MgO (space group Fm-3m), C on O's site, charge +3, spin 1/2, about Cs symmetry, nucleus: Mg with 6 O at 1.99 to 2.15 Å and 1 C at 2.40 Å, 2.4 Å from the atom with the most spin by HSE06 hybrid DFT (remark: this charge is never the stable one) => ²⁵Mg nuclear quadrupole coupling constant 1.70 MHz, quadrupole asymmetry parameter 0.65, Voronoi spin population of the atom 0.003 electrons